First-principles data

Crystal	Space group	Functional	Result
C6H7IO3	P21	hybrid DFT (HSE06)	computed energy gap 3.58 eV
C14H14AgN5O3	P2/c	r²SCAN+rVV10	Ag 4d electron count per atom (filled states) 9.8; silver 4d band centre (filled states only, valence band top at zero) -2.06 eV; C 2p electron count per atom (filled states) 2.8; carbon 2p band centre (filled states only, valence band top at zero) -5.62 eV; O 2p electron count per atom (filled states) 4.5; oxygen 2p band centre (filled states only, valence band top at zero) -3.77 eV
Ti2FeIr	Fm-3m	DFT (r2SCAN)	Ti spin moment magnitude (with SOC) 0.42 μB; Fe spin moment magnitude (with SOC) 1.98 μB; Ir spin moment magnitude (with SOC) 0.18 μB; spin contribution to the total magnetic moment with SOC 0.89 μB per formula unit
Na4CoO3	Cc	r²SCAN+U	modulus of elasticity in shear 22.1 GPa; E-modulus 57.9 GPa; Poisson coefficient 0.31; crystal density 2.85 g/cm3; bulk modulus 50.9 GPa; elastic anisotropy (universal index) 0.42